Calculated properties

Crystal  Space group  Case  Theory  Remark  Hole conductivity effective mass (directional harmonic mean) [m_e]
FeRuP4  No. 10  (001) in-plane biaxial strain of +2%, no out-of-plane cell relaxation  rMS-RPBEl  doubtful  0.714